DFT results

Task: estimate the r2SCAN+rVV10 result for Ca3CdSe4 (space group P4/mmm).
Answer: formation energy -1.90 eV atom⁻¹

Task: estimate the r2SCAN result for Pt5ZnAl2 (space group Cmmm).
Answer: formation energy -0.83 eV atom⁻¹

Q: What does r2SCAN+rVV10 give for Ba3Zn (space group Cmcm)?
A: The formation energy is -0.07 eV atom⁻¹.

Q: What does r2SCAN give for Tl2MnScO6 (space group P1)?
A: The formation energy is -1.82 eV atom⁻¹.

Task: estimate the r2SCAN result for Ni2IrPt5 intermetallic (space group Pbam, No. 55).
Answer: formation energy -0.05 eV atom⁻¹

Q: What does r2SCAN+rVV10 give for Rb3Pa3HfSe8 (space group R-3m)?
A: The formation energy is -1.55 eV atom⁻¹.

Task: estimate the r2SCAN+rVV10 result for the lithium plutonium zirconium selenide LiPuZrSe4 (space group Imma, No. 74).
Answer: formation energy -1.64 eV atom⁻¹

Task: estimate the r2SCAN result for Y3Ir2Ga intermetallic (space group P4/mmm, No. 123).
Answer: formation energy -0.80 eV atom⁻¹